We ran DFT (PBEsol) on AgAsO2 in P4mm (at 1.5 GPa) (remark: doubtful) and found that its density of states within about 0.2 eV of the Fermi level is 0.102 states/eV per atom.
We ran PBE+rVV10L on NiAs-type molybdenum mononitride in P63/mmc ((0001) biaxial strain, ε = +0.5%) and found that its density of states within about 0.2 eV of the Fermi level is 0.484 states/eV per atom, its mean Fermi velocity is 6.856 10⁵ m/s, its energy relative to the unstrained cell is 0.923 meV/atom and its mean in-plane stress, positive in tension is 3.296 GPa.
When a freestanding sheet of Ti2S2SeTe is calculated with r2SCAN meta-GGA (remark: doubtful), the density of states within about 0.2 eV of the Fermi level is 0.263 states/eV per atom.
When Zr3Fe4Sb2 in P-62m (at p = 1.5 GPa) is calculated with DFT (PBEsol), the density of states within about 0.2 eV of the Fermi level is 0.812 states/eV per atom.
We ran DFT (PBEsol) on Pd2CoNi in P-6m2 (in the unit cell of Fe2CoNi) (remark: doubtful) and found that its density of states within about 0.2 eV of the Fermi level is 1.095 states/eV per atom and its spin polarisation near the Fermi level is -65.94 %.
When Cd3Se2Te in Immm is calculated with revTPSS, the density of states within about 0.2 eV of the Fermi level is 0.170 states/eV per atom.
When nickel selenide in Fm-3m ((001) biaxial strain, ε = +1.5%) is calculated with rSCAN, the density of states within about 0.2 eV of the Fermi level is 0.672 states/eV per atom and the mean Fermi velocity is 7.355 10⁵ m/s.
We ran DFT (PBE) on PtPd3Ge4 in Pm ((001) plane strained biaxially by -3%, remaining dimensions unchanged) and found that its density of states within about 0.2 eV of the Fermi level is 0.308 states/eV per atom, its energy relative to the unstrained cell is 27.20 meV/atom and its mean in-plane stress, positive in tension is -9.178 GPa.
We ran r2SCAN meta-GGA on Ti2Mo2C3 in R3m and found that its density of states within about 0.2 eV of the Fermi level is 0.522 states/eV per atom.
When RhAgCuIn in Pmmm is calculated with LAK, the density of states within about 0.2 eV of the Fermi level is 0.217 states/eV per atom and the mean Fermi velocity is 7.347 10⁵ m/s.
We ran DFT (PBE) on CSi3 in P3m1 and found that its density of states within about 0.2 eV of the Fermi level is 0.213 states/eV per atom and its mean Fermi velocity is 5.152 10⁵ m/s.
When CoCuAl5 in Cm (+2.4% uniaxial strain along [010]) is calculated with DFT (PBEsol), the density of states within about 0.2 eV of the Fermi level is 0.397 states/eV per atom, the energy relative to the unstrained cell is 4.507 meV/atom and the uniaxial stress, positive in tension is 4.082 GPa.
We ran DFT (PBE) on Ti4Al2CN in P-3m1 and found that its density of states within about 0.2 eV of the Fermi level is 0.457 states/eV per atom.
When LiAg2H6 in P321 is calculated with RPBE, the density of states within about 0.2 eV of the Fermi level is 0.116 states/eV per atom.
When GeSiCSn in R3m is calculated with DFT (PBE), the density of states within about 0.2 eV of the Fermi level is 0.048 states/eV per atom.
When L10 NiCu in P4/mmm ((100) plane strained biaxially by +4.5%, remaining dimensions unchanged) is calculated with DFT (PBE) (remark: doubtful), the density of states within about 0.2 eV of the Fermi level is 1.309 states/eV per atom and the mean in-plane stress, positive in tension is 14.06 GPa.